First-principles data

BNdPt₂ [No. 180] by r²SCAN → average Bader volume of Nd 17.6 Å^3, average Bader volume of Pt 21.9 Å^3, average Bader volume of B 7.3 Å^3
La₂Ni₂Sn [No. 127] by r²SCAN → volume per atom 22.5 A^3/atom
MgMnO₆Si₂ [No. 15] by HSE06 → calculated lowest direct bandgap 4.64 eV
Pd₃Rb₂S₆Zr [No. 69] by r²SCAN shifted to the HSE06 gap → refractive index in the long-wavelength limit 2.52, electronic dielectric constant 6.35, 589 nm refractive index 2.81, long-wavelength birefringence 0.201, birefringence Δn at 589 nm 0.333, lowest photon energy with direct absorption coefficient α_dir ≥ 1 μm⁻¹ 2.70 eV